DFT results

Within GGA-PBE, PdAuSn8 intermetallic in C222 (shear strain of +1.12% between the [001] and [100] directions) (remark: doubtful) is found to have a density of states within about 0.2 eV of the Fermi energy of 0.441 states/eV per atom and a strain energy of 0.216 meV atom⁻¹. Within MS2, cubic rubidium lead triiodide in Pm-3m (remark: without LO-TO splitting) is found to have a highest Γ-point phonon frequency of 82 1/cm. Mg3MnZn2O6 in P3m1 was studied in GGA-PBEsol (remark: not the ground state), where its volume equals 12.1 Å³ per atom. A free-standing 2D crystal of BiSbS3 was studied in HSE06@PBE, where its IP equals 6.21 eV. Al5P3As2 in I-4m2 (under biaxial strain of -2.25% in the (110) plane, other dimensions fixed) was studied in GGA-PBEsol, where its strain energy equals 12.80 meV atom⁻¹ and its mean in-plane stress σ_∥ (positive = tensile) equals -4.464 GPa. Within WC, iridium nickel silicide (IrNiSi4) in R-3m (under an applied pressure of 2.5 GPa) is found to have a density of states within about 0.2 eV of the Fermi energy of 0.215 states/eV per atom. Within GGA-PBEsol, CoPd2NiGe4 in Pm (+2% biaxial strain in the (001) plane) is found to have a density of states within about 0.2 eV of the Fermi energy of 0.343 states/eV per atom, a strain energy of 7.301 meV atom⁻¹ and a mean in-plane stress σ_∥ (positive = tensile) of 4.005 GPa. Within MACE-MPA-0 (machine-learned potential), HfZrSi2O8 in I-4m2 (biaxial ε_∥ = -2%, (110) plane) is found to have a volume of 11.0 Å³ per atom.